Computed values

According to vdW-DF-cx, TaTi3Au2 (Amm2, #38) has a formation enthalpy of -0.3 eV/atom.

According to HSE06, MnCdCl2 (C2/m, #12) (remark: doubtful: it relaxed to a cell whose proportions differ from the given one's by over 8%) has a formation enthalpy of -1.1 eV/atom.

At the PBEsol level, GaBPSb (I212121, #24) shows a formation enthalpy of 0.0 eV/atom.

According to PBEsol+D3, Cu2CdGeTeSSe2 (Cm, #8) (remark: doubtful: it includes the strain energy of another functional's geometry) has a formation enthalpy of -0.3 eV/atom.

According to HSE06+D3(BJ), Hf2TaReS4Se4 (C2/m, #12) has a formation enthalpy of -1.1 eV/atom.

According to mBEEF, Cs2Cd2SSe2 (C2/m, #12) has a formation enthalpy of -1.0 eV/atom.

At the HSE06 level, Nb6MoW3 (Amm2) shows a formation enthalpy of -0.1 eV/atom.

At the PBEsol level, TiMoN (P4/mmm, #123) shows a formation enthalpy of -1.0 eV/atom.

According to r2SCAN, BaMgO2 (Cmcm, #63) has a formation enthalpy of -2.8 eV/atom.

According to r2SCAN, Zn2SnO4 (Cmmm, #65) has a formation enthalpy of -1.7 eV/atom.

According to r2SCAN+SOC, TiTa2W3 (Cmm2) has a formation enthalpy of 0.0 eV/atom.

According to PBEsol, NbAg3Au (Cm, #8) has a formation enthalpy of 0.2 eV/atom.

At the MS-B86bl level, ZrTi2Pd (P4/mmm) shows a formation enthalpy of -0.3 eV/atom.

According to SevenNet-0 (machine-learned potential), MgAsO3 (R-3) has a formation enthalpy of -1.7 eV/atom.

At the LDA level, ordered Mg0.75Cd0.25O (C2/m, #12) shows a formation enthalpy of -2.4 eV/atom.

At the PET-OMat-S (machine-learned potential) level, Ba2ZrS2Se2 (I4/mmm, #139) shows a formation enthalpy of -1.9 eV/atom.

According to r2SCAN+rVV10, PdAg4Sn (C2/m) has a formation enthalpy of -0.1 eV/atom.

At the r2SCAN level, MgSnSe2 (P-3m1, #164) shows a formation enthalpy of -0.8 eV/atom.

According to AM05, Pb2CdSnSe4 (R-3m, #166) (remark: doubtful: it includes the strain energy of another functional's geometry) has a formation enthalpy of -0.5 eV/atom.

At the SCAN level, CuAs (P-3m1, #164) (remark: doubtful: it includes the strain energy of another functional's geometry) shows a formation enthalpy of 0.1 eV/atom.

At the SOGGA level, MoCoP (P-62m, #189) shows a formation enthalpy of -0.8 eV/atom.

According to LDA, Mg2Zn3O5 (I-4m2) (remark: doubtful: it includes the strain energy of another functional's geometry) has a formation enthalpy of -2.2 eV/atom.

At the PET-OMat-S (machine-learned potential) level, Hg6SeTe5 (P3m1, #156) shows a formation enthalpy of -0.2 eV/atom.

According to r2SCAN, ordered Cu4Sn0.5Si0.5 (P4/m, #83) has a formation enthalpy of 0.0 eV/atom.

At the vdW-DF-C09 level, ScGa2AlSb4 (C2/m, #12) shows a formation enthalpy of -0.2 eV/atom.

According to HSE06, CdY2Ag (Fm-3m, #225) (remark: doubtful: it includes the strain energy of another functional's geometry) has a formation enthalpy of -0.4 eV/atom.

According to HSE06, Pd3CuAu2In6 (R-3, #148) has a formation enthalpy of -0.4 eV/atom.

At the HSE06 level, LaScPt2Ga2 (P-3m1, #164) (remark: doubtful: it includes the strain energy of another functional's geometry) shows a formation enthalpy of -1.2 eV/atom.

According to r2SCAN+SOC, HfGaSi (Imma, #74) has a formation enthalpy of -0.2 eV/atom.

According to LDA, SrMg2AsP (P3m1) (1 + 1 superlattice) (remark: doubtful: it includes the strain energy of another functional's geometry) has a formation enthalpy of -1.0 eV/atom.

At the SevenNet-0 (machine-learned potential) level, NaLi2AgI4 (I-42m, #121) shows a formation enthalpy of -1.1 eV/atom.

According to PBEsol, Ba3SiSe3SO (Cm, #8) has a formation enthalpy of -1.9 eV/atom.